Q: What does HSE give for Cd at the Al position (Cd$_{\mathrm{Al}}$) (next to 6 Al, 2 Fe and 4 La) in LaFeAl$_{4}$ (space group Pmma) (1 out of 16)?
A: The substitution energy E$_{sub}$ is 0.89 eV.